First-principles data

Compound & Space group & Theory & Colour CIELAB (L*) & Colour CIELAB (a*) & Colour CIELAB (b*) & Colour CIELAB (C*) \\
\hline
La$_3$Pt$_2$Sn$_7$ & Cmmm, No. 65 & r2SCAN & 80 & 1 & 1 & 1 \\